First-principles data

Within HSE06, V_O defect in amorphous In-Ga-Zn oxide, In/Ga/Zn = 4/1/1 (Fermi energy at E$_{C}$, chemical potential set by ½O$_{2}$) (remark: a learned potential made the glass; not checked against measurements) is found to have a sample-to-sample σ of the lowest-site formation energy plus long-range migration barrier, q = +2 of 0.28 eV.